DFT (PBEsol) predicts that Ga₅P₂As₂Sb (C2) has a hole effective mass (harmonic mean over directions) of 0.126 m_0, a VRH shear modulus G of 43.92 GPa, an E_Hill of 109.2 GPa, a Poisson's ratio (Voigt–Reuss–Hill average) of 0.243 and an empirical Vickers hardness estimate of 6.631 GPa.